Computed values

Within DFT-PBEsol, a V_N (q = 0) center (site 4 of 4) in ordered Sn1.5GeSi0.5N4 [R3m] (56 atoms per supercell, pure elements as reference) is found to have a formation energy of 1.48 eV.
Within r2SCAN+rVV10, a Zn_Sc (q = 0) center in Sc3Co2Zn3 [P-62m] (24 atoms per supercell, pure elements as reference) is found to have a formation energy of 1.23 eV.
A V_Mn (q = 0) center in MnAu2 [Pnma] (Au-rich case, periodic cell with 24 atoms) was studied in DFT-PBEsol, where its formation energy equals 0.55 eV.
Within r2SCAN+D3(BJ)-ATM, a V_Se (q = 0) center (site 8 of 8) in Zr2SnPtSe8 [P3m1] (36 atoms per supercell, pure elements as reference) (remark: doubtful: it includes the strain energy of another functional's geometry) is found to have a formation energy of 2.24 eV.
Within optB86b-vdW, a V_Rb (q = 0) center in RbMg4Bi3 [P4/mmm] (32 atoms per supercell, pure elements as reference) (remark: doubtful: it includes the strain energy of another functional's geometry) is found to have a formation energy of 2.41 eV.
Within DFT (LDA), a neutral O vacancy in SrW4O12 [Im-3m] (34-atom cell, from the pure elements) (remark: doubtful: it includes the strain energy of another functional's geometry) is found to have a formation energy of 5.99 eV.
Within r2SCAN+SOC, a Zr_Cu (q = 0) center in Zr3CuAl3Si2 [P31m] (54 atoms per supercell, pure elements as reference) (remark: doubtful: it includes the strain energy of another functional's geometry) is found to have a formation energy of 3.48 eV.
A neutral P-on-Ga antisite (site 6 of 8) in Ga4PAs3 [P3m1] (48-atom cell, from the pure elements) was studied in hybrid DFT (HSE06) (remark: doubtful: it includes the strain energy of another functional's geometry), where its formation energy equals 2.98 eV.
A V_Al (q = 0) center (site 3 of 3) in ScCo4Al3 [P4/mmm] (32 atoms per supercell, pure elements as reference) was studied in hybrid DFT (HSE06) (remark: doubtful: it includes the strain energy of another functional's geometry), where its formation energy equals 3.96 eV.
A neutral S-on-Se antisite (next to 4 Zn) in Cd2Zn3S2Se3 [Cm] (30-atom cell, from the pure elements) was studied in AM05 (remark: doubtful: it includes the strain energy of another functional's geometry), where its formation energy equals -0.04 eV.
An Al_La (q = 0) center in LaTiAlGe2 [I-4m2] (25 atoms per supercell, pure elements as reference) was studied in DFT-PBEsol, where its formation energy equals 3.63 eV.
A V_O (q = 0) center (next to 1 Ge) in ordered Cd2Sn0.5Ge0.5O4 [C2/m] (28 atoms per supercell, pure elements as reference) was studied in MACE-MPA-0 (machine-learned potential), where its formation energy equals 2.85 eV.